Simulation summary

PBE+rVV10L run on AgAlS2 (P3m1), point defect P_S (6-fold site), 5.56% P-doped (remark: doubtful: the moment doesn't fit the electron count, so bands are partly filled on this k-mesh) finished: net magnetic moment of the simulation cell (spin only) = 0.777 Bohr magnetons, largest local spin magnetic moment μ_spin = 0.128 Bohr magnetons
GGA-PBE run on TiSiC2 (P3m1), neutral point defect V_Ti (site 1 of 3), 36-atom simulation cell (remark: doubtful: the moment doesn't fit the electron count, so bands are partly filled on this k-mesh) finished: net magnetic moment of the simulation cell (spin only) = 0.556 Bohr magnetons, largest local spin magnetic moment μ_spin = 0.168 Bohr magnetons
GGA-PBE run on thortveitite-type In2Ge2O7 (C2/m), N substituting for O (site 2 of 3), 7.14% N finished: net magnetic moment of the simulation cell (spin only) = 1 Bohr magnetons
r²SCAN run on Pb2ZrTiO6 (P4mm), point defect Sb_Ti, sublattice concentration 1/4 finished: net magnetic moment of the simulation cell (spin only) = 1 Bohr magnetons, largest local spin magnetic moment μ_spin = 0.260 Bohr magnetons
r2SCAN+D3(BJ) run on 3R-GaSe, neutral point defect Se_Ga (site 2 of 2), -1% biaxial strain in the (0001) plane, 28-atom supercell (remark: doubtful: the moment doesn't fit the electron count, so bands are partly filled on this k-mesh) finished: net magnetic moment of the simulation cell (spin only) = 1.366 Bohr magnetons, largest local spin magnetic moment μ_spin = 0.235 Bohr magnetons
r2SCAN+D3(BJ) run on BaSrHfTiO6 (F-43m), point defect La_Ba, sublattice concentration 1/4 (remark: doubtful) finished: net magnetic moment of the simulation cell (spin only) = 0.001 Bohr magnetons, largest local spin magnetic moment μ_spin = 0.000 Bohr magnetons
GGA-PBEsol run on La2TiBiO6 (R3), point defect Zr_Ti, sublattice concentration 1/4 finished: net magnetic moment of the simulation cell (spin only) = 4 Bohr magnetons, largest local spin magnetic moment μ_spin = 0.107 Bohr magnetons
vdW-DF-cx run on Sc2Te3, point defect As_Te (6-fold site) in a sheet, 8.33% As-doped (remark: doubtful: the moment doesn't fit the electron count, so bands are partly filled on this k-mesh) finished: net magnetic moment of the simulation cell (spin only) = 0.532 Bohr magnetons, largest local spin magnetic moment μ_spin = 0.050 Bohr magnetons
GGA-PBEsol run on Sr2CrO4Cl (Pbcm), point defect Se_Cl, sublattice concentration 1/4 finished: net magnetic moment of the simulation cell (spin only) = 3 Bohr magnetons, largest local spin magnetic moment μ_spin = 0.574 Bohr magnetons
GGA-PBE run on Ge5Si7 (P3m1), neutral point defect V_Ge (site 4 of 5), 36-atom simulation cell (remark: doubtful) finished: net magnetic moment of the simulation cell (spin only) = 0.230 Bohr magnetons, largest local spin magnetic moment μ_spin = 0.044 Bohr magnetons
rev-vdW-DF2 run on WMoSe4 (P-6m2), vanadium replacing tungsten, sublattice concentration 1/4 (remark: doubtful: the moment doesn't fit the electron count, so bands are partly filled on this k-mesh) finished: net magnetic moment of the simulation cell (spin only) = 0.635 Bohr magnetons, largest local spin magnetic moment μ_spin = 0.273 Bohr magnetons
GGA-PBEsol run on MgTa2O6 (P42/mnm), point defect Ir_Ta, sublattice concentration 1/8 finished: net magnetic moment of the simulation cell (spin only) = 2.001 Bohr magnetons
MS2 run on 8H-SiC (P63mc), point defect Al_Si (site 1 of 4), 12.5% Al-doped (remark: doubtful) finished: net magnetic moment of the simulation cell (spin only) = 0.000 Bohr magnetons, largest local spin magnetic moment μ_spin = 0.000 Bohr magnetons
r²SCAN run on zircon ThGeO4, point defect La_Th, sublattice concentration 1/6 finished: net magnetic moment of the simulation cell (spin only) = 1 Bohr magnetons, largest local spin magnetic moment μ_spin = 0.084 Bohr magnetons
PBE+D3(BJ) run on Na2Li2Ba3SrH12 (P-4m2), Pb substituting for Li, 1 in 4 (remark: doubtful: the moment doesn't fit the electron count, so bands are partly filled on this k-mesh) finished: net magnetic moment of the simulation cell (spin only) = 0.711 Bohr magnetons, largest local spin magnetic moment μ_spin = 0.047 Bohr magnetons
LDA run on alpha-Si3N4 (P31c), Ga substituting for Si (site 2 of 2), 1 in 12 (remark: doubtful) finished: net magnetic moment of the simulation cell (spin only) = 0.438 Bohr magnetons, largest local spin magnetic moment μ_spin = 0.065 Bohr magnetons